First-principles data

1. Ta on W's site beside O on Se's site in free-standing monolayer 2H-WSe2: rev-vdW-DF2 (remark: such values missed their lab check) transition level above valence band (0/-1) 0.43 eV, transition level below conduction band (0/-1) 1.17 eV, transition level relative to the vacuum level (0/-1) -4.88 eV
2. cyclo[CCCHCHCHCH] surface species on iridium (111): RPBE//rev-vdW-DF2 (remark: the same calculation in rev-vdW-DF2 missed its lab check) formation energy (against CH4(g) and H2(g)) 7.60 eV
3. clean Rh(111), Mo atom (in C4MoO4; bonded to 4 C and O, and to 4 Rh of the surface) of reacted Mo(CO)6 (split into C4MoO4 (on Rh) and 2 × CO (on Rh)), 1.01 nm⁻² coverage: r2SCAN+rVV10 (remark: other products may be lower) shortest bond length Mo-C 1.99 Å, longest bond length Mo-C 2.67 Å, bond length Mo-O 2.30 Å, shortest bond length Mo-Rh (to the surface) 2.52 Å, longest bond length Mo-Rh (to the surface) 3.13 Å, height above the adsorbate-free surface's top heavy atom 2.2 Å
4. initially bare bixbyite In2O3(111), after replacing 5.1 O per nm² by 2 Cl each, reaction O(surface) + 2 HCl(g) → 2 Cl(surface) + H2O(g), 1.78 nm² cell: r2SCAN+rVV10 (remark: not checked against measurements; a rebuilt layer, which a real surface needn't reach) mean reaction energy (from zero up to this coverage) -1.96 eV, mean reaction energy (from 3.4 per nm² up to this coverage) -1.08 eV
5. monoclinic ZrO2 [P21/c], Ru on Zr's site, net spin 0 μB at charge -2 and 1 μB at charge -3: r²SCAN (remark: a lower electronic state was found; one charge is never the lowest (negative U); one vibration describes it poorly; one charge would lose its carrier to a band; such values missed their lab check) Huang Rhys factor (charge -2, from the geometry of charge -3) 75, effective phonon energy (charge -2, along the -2/-3 configuration coordinate) 26 meV, effective phonon energy (charge -3, along the -2/-3 configuration coordinate) 24 meV
6. the reaction CH2CHCHCH2O* → CH2CHCCH2O* + H* on Ru(10-15): optB88-vdW//rev-vdW-DF2 (remark: the same calculation in rev-vdW-DF2 missed its lab check) activation barrier from the adsorbed reactant 0.78 eV
7. Nb–Bi pair (neutral atoms, isolated), lowest electronic state found, head-on collision, vs. center-of-mass energy: scalar-relativistic ωB97M-V (remark: not checked against measurements) distance of closest approach (at 300 eV) 1.000 Å, distance of closest approach (at 1000 eV) 0.747 Å, distance of closest approach (at 3000 eV) 0.544 Å
8. Mo(CO)3* dissociation into Mo(CO)2* and CO* on Mo(321): r2SCAN+rVV10//rev-vdW-DF2 (remark: this method puts whole depositions too far uphill) reaction energy (each species adsorbed separately) -0.15 eV